c-In$_{2}$O$_{3}$, substitutional Ga impurity at the In site (GaIn), S$_{6}$ site of the In sublattice, net charge +2 by HSE06 hybrid DFT (remark: rough, as an atom is too loosely held to be harmonic) → k$_{stretch}$(Ga–O) for the 2 nearest O atoms 10.0 eV/Å², Ga–O bond-stretching force constant k (3rd closest O atom) 11.8 eV/Å², Ga–O stretching force constant for the 4th nearest O atom 0.2 eV/Å², Ga–O stretching force constant for the 5th nearest O atom -0.6 eV/Å², Ga–O stretching force constant for the 6th nearest O atom 0.7 eV/Å²